Simulation summary

dissociation of adsorbed Ti(CH<sub>3</sub>) into adsorbed Ti(CH<sub>2</sub>) and H on the N/Ti-terminated TiN(100) surface / harmonic transition-state theory on optB88-vdW//rev-vdW-DF2 (remark: the same calculation in rev-vdW-DF2 missed its lab check on barriers; the program warned about an electronic state; the barrier may be too low, as DFT didn't follow the whole path) / log10 k<sub>f</sub>(200 °C) in s⁻¹ 6.7 / log10 k<sub>f</sub>(300 °C) in s⁻¹ 7.9 / log10 k<sub>f</sub>(400 °C) in s⁻¹ 8.6 / lg(k<sub>rev</sub>/s⁻¹) at 300 °C, site-normalised, unit coverages 13.1
aqueous half-reaction [MoOF5]⁻ + e⁻ ⇌ [MoOF5]²⁻ / PBE0-D3(BJ)/SMD//B3LYP-D4 with no outer waters and a literature proton hydration energy (remark: the same calculation in ωB97M-V/SMD missed its lab check; the method's mean absolute error on like measurements is 0.38 V) / standard reduction potential vs. SHE 0.52 V
reaction Mo((CH3)3CN)2(N(CH3)2)2(g) → Mo(s) + (CH3)3CNH2(g) + CH3C(CH2)CH3(g) + 2 CH3NCH2(g) + 1/2 H2(g) + 1/2 N2(g) / RPBE//rev-vdW-DF2 (remark: this method missed its lab check, putting depositions too far uphill) / ΔE<sub>rxn</sub> (electronic) 1.46 eV / ΔG at 200 °C with each gas at 1 bar -1.81 eV / ΔG at 300 °C with each gas at 1 bar -2.42 eV / ΔG at 400 °C with each gas at 1 bar -3.03 eV
gas-phase dissociative ionization e⁻ + SiMe2 → SiMe + CH3⁺ + 2 e⁻ / ωB97M-V//ωB97X-D3(BJ) (remark: not checked against measurements) / 0 K thermochemical limit for the reaction 12.96 eV
reaction Ru(EtCp)2(g) + 37/2 O2(g) → Ru(s) + 14 CO2(g) + 9 H2O(g) / CCSD(T) with measured sublimation enthalpies / ΔH<sub>rxn</sub>(298 K) -81.28 eV
Rh (Fm-3m), freestanding 0.76 nm (100) film, [001] transport, 4 ML slab, 300 K / RPBE on rescaled r2SCAN geometries (remark: not checked against measurements; functionals differ widely on its moments) / G<sub>ball</sub>/W 20.7 G₀/nm / area-specific ballistic conductance G<sub>bal</sub>/A 2.08 ×10¹⁵ S/m² / ballistic G/A as a fraction of the bulk value 0.893 / ratio of electrical conductivity to that of the bulk for a common constant relaxation time 0.619 / ratio of majority-spin to total ballistic conductance 42 %
rutile SnO<sub>2</sub> (P4<sub>2</sub>/mnm), vanadium replacing Sn, charge state +1, free-carrier scattering neglected, defect concentration 1 × 10²⁰ cm⁻³, directionally averaged / PBEsol (partly with r2SCAN force constants) + T-matrix and Boltzmann transport (remark: the same calculation in r2SCAN missed its lab check on dopants that give free carriers; the change in the bonds probably reaches beyond the atoms calculated) / lattice thermal conductivity at 300 K with defect scattering from the mass difference only 34.6 W/(m K)
gaseous WF(NH2), name: amidofluorotungsten / PBE0-D3(BJ)//ωB97X-D3(BJ) (remark: not checked against measurements) / vertical detachment energy (VDE) of the anion 0.99 eV
amorphous indium gallium zinc oxide with an atomic ratio of In:Ga:Zn = 3:1:2, O atom (of a hydroxyl; neighbours Zn at 1.94 Å (which has 4 O), In at 2.23 Å (6 O), Ga at 2.33 Å (5 O); H at 0.980 Å; 0.98 Å from the defect) at interstitial H (charge -1; as a hydroxyl; nearest metals Zn at 2.5 Å, Ga at 2.9 Å, In at 2.9 Å, Ga at 2.9 Å and In at 3.0 Å) / LAK ΔSCF on r2SCAN geometries (remark: a learned potential made the glass; it may ionize in a larger cell; metals trap two of the electrons, and in HSE06 such forms are almost never as stable as charge +1; without the cell's charged background, about 0.2 eV higher per unit of positive charge) / XPS chemical shift ΔE<sub>b</sub> of the O 1s level relative to its mean in the defect-free film 1.73 eV
amorphous Al<sub>2</sub>O<sub>3</sub> with 7.2 OH groups/nm², S atom (in F2S; bonded to 2 F, and to O of the surface) of reacted SF4 (split into F2OS (with O from the slab, with no bond to the surface), HF (with H from the slab, with no bond to the surface) and F (on Al)), adsorption density 0.90 nm⁻² / HSE06 ΔSCF on r2SCAN+rVV10 geometries (remark: its lab check passed, but had no case like this; one small patch, and a learned potential made the glass; the surface is metastable, as it has a lower form; other products may be lower; less sure, as electrons probably drifted into a level that the hole pulls down) / BE(S 2p3/2) relative to E<sub>vac</sub> of the surface prior to adsorption (single-line experimental calibration) 174.49 eV
an isolated pair of neutral F and Mg atoms, lowest electronic state found, relative to the separate atoms / scalar-relativistic CCSD(T) (remark: not checked against measurements) / interaction potential at an internuclear distance of 0.1 Å 8215.9 eV / interaction potential at an internuclear distance of 0.15 Å 4261.8 eV / interaction potential at an internuclear distance of 0.2 Å 2579.2 eV / interaction potential at an internuclear distance of 0.25 Å 1677.7 eV / interaction potential at an internuclear distance of 0.3 Å 1124.9 eV / interaction potential at an internuclear distance of 0.35 Å 771.0 eV
amorphous SiO<sub>2</sub> with 4.1 OH/nm², reaction C5H13O3Si* + H* → C5H14O3Si at a full inhibitor layer of trimethoxy(propyl)silane (bound by Si(nPr)(OMe)3 + H* → SiC5H13O2* + CH4O; 2.8 per nm²), 1.45 nm² supercell / r2SCAN+rVV10 (remark: this method missed its lab check on layers' densities and losses; a higher saddle may lie on the way; one patch of a glass that a learned potential made; the slab has a lower form) / barrier height 3.66 eV
a (110) superlattice of rutile TiO2 and GeO2, 2 and 2 cation planes in turn, stress-free, space group Pmma, the ideal rutile cell's axes a ≤ b / PBEsol (remark: not checked against measurements) / unit-cell edge length a 4.520 Å / lattice constant b 4.520 Å / lattice constant c 2.907 Å / cell volume per formula unit 29.69 Å³
3C-SiC, Ga replacing C (Ga<sub>C</sub>), q = +2, S = 3/2, without phonon–carrier scattering, n<sub>def</sub> = 1×10²⁰ cm⁻³ / r2SCAN + T-matrix and Boltzmann transport (remark: this method missed its lab check on dopants that give free carriers; the defect's scattering is probably a little low; leaves out scattering by the defect's spin or reorientation) / ⟨τ<sub>ph</sub>-def⁻¹⟩ at 2 THz 0.69 ns⁻¹ / ⟨τ<sub>ph</sub>-def⁻¹⟩ at 3 THz 8.1 ns⁻¹ / ⟨τ<sub>ph</sub>-def⁻¹⟩ at 4 THz 390 ns⁻¹ / ⟨τ<sub>ph</sub>-def⁻¹⟩ at 6 THz 60 ns⁻¹ / ⟨τ<sub>ph</sub>-def⁻¹⟩ at 8 THz 120 ns⁻¹ / ⟨τ<sub>ph</sub>-def⁻¹⟩ at 12 THz 120 ns⁻¹
amorphous HfO<sub>2</sub> with 6.7 OH/nm², reaction benzotriazole → C6H4N3* + H* (by N-H scission), 1.19 nm² supercell / r2SCAN+rVV10 (remark: this method missed its lab check on barriers; one patch of a glass that a learned potential made) / E<sub>a</sub> from the adsorbed state 0.12 eV / transition-state energy relative to the separated reactants -1.49 eV
reaction Ta(N(CH3)2)3(NH)* → Ta(N(CH3)2)3N* + H* on N-terminated ε-TaN(10-11) / RPBE//rev-vdW-DF2 / intrinsic activation energy of the surface step, from the adsorbed reactant 1.32 eV
RhSi (P2<sub>1</sub>3), Si-on-Rh antisite (Si<sub>Rh</sub>) / r2SCAN + dilute-defect thermodynamics with r2SCAN vibrations (remark: not checked against measurements) / log10 c<sub>eq</sub> (per lattice site) at 400 °C, stoichiometric composition -24.9 / base-10 logarithm of the equilibrium number of defects per lattice site at 400 °C in off-stoichiometric material with 0.2 at.% excess rhodium -35.6 / base-10 logarithm of the equilibrium number of defects per lattice site at 400 °C in off-stoichiometric material with 0.2 at.% excess silicon -13.9
reaction NH* + O* → OH* + N* on Mo/Si-terminated tetragonal MoSi2(110) / rev-vdW-DF2 (remark: not checked against measurements) / energy change of the surface reaction, each species adsorbed on its own 0.53 eV
NbCl<sub>5</sub> on the 2×1 Si(100) surface, each dimer half OH- and half H-terminated, with the OH ends all on one side of the row, associative (non-dissociative) adsorption at 0.85 nm⁻² / HSE06-D3//r2SCAN+rVV10 (remark: not checked against measurements) / adsorption energy E<sub>ads</sub> (negative = exothermic) -1.49 eV
ordered Hf<sub>0.5</sub>Zr<sub>0.5</sub>O<sub>2</sub> (Pc), F–H defect pair (F<sub>O</sub>–H<sub>i</sub>), polar orthorhombic phase, Hf and Zr in alternate (001) planes, charge +1, spin 1/2, on the O site with 1 Hf and 2 Zr at a mean 2.11 Å, about C1 symmetry, nucleus: Zr with 6 O at 2.10 to 2.40 Å and 1 F at 2.20 Å, with the most spin / PBEsol on HSE06 geometries (remark: hardly checked against measurements for such a metal; this charge is never the stable one; much of the isotropic part may be the PAW potential's error; the isotropic part is numerically unsure by about 3 MHz; the orbital term is left out, and may be large; the isotropic part lacks core polarization) / ⁹¹Zr isotropic hyperfine coupling constant 47.0 MHz
YCd<sub>3</sub> (Cmcm), r2SCAN-relaxed structure, c < a < b / r2SCAN + Boltzmann transport with a constant mean free path (remark: not checked against measurements) / transverse Lorentz-force magnetoresistance Δρ/ρ (mean over three axes, B × MFP = 100 T nm) 2.1 % / transverse Lorentz-force magnetoresistance Δρ/ρ (mean over three axes, B × MFP = 1000 T nm) 56 % / orbital magnetoresistance with field parallel to current (average of three axes, B times mean free path = 100 T nm) 0.93 % / orbital magnetoresistance with field parallel to current (average of three axes, B times mean free path = 1000 T nm) 17 %
NF<sub>3</sub> on the bare iridium (111) surface, associative (non-dissociative) adsorption at 0.98 nm⁻² / r2SCAN+rVV10 (remark: this method missed its lab check; at best metastable, as a reacted form is lower in r2SCAN+rVV10) / adsorption energy E<sub>ads</sub> (negative = exothermic) -0.49 eV
CH<sub>3</sub>C(CH<sub>2</sub>)CH<sub>3</sub>* → CH<sub>3</sub>C(CH<sub>2</sub>)CH<sub>2</sub>* + H* on W(110) / rev-vdW-DF2 (remark: not checked against measurements) / energy change of the surface reaction, each species adsorbed on its own -0.90 eV
first intermediate in the aqueous cleavage of the Al-N bond of Al(OH)2(H2O)-NHAl(OH)2(H2O) (a cluster model of AlN) by two HF, 3 further explicit waters, etchant at 1 mol/L, its parts already together, a path on which the metal first binds the new group; at this point: with the bond whole and a new group other than water on the metal / ωB97M-V/SMD//B3LYP-D4 / Al(central)–N(leaving) Wiberg index 0.44 / charge of the central Al in Knizia's intrinsic atomic orbital scheme 1.54 e / intrinsic atomic orbital (IAO) charge of the departing nitrogen -1.06 e / Wiberg bond order of the new Al–F bond 0.54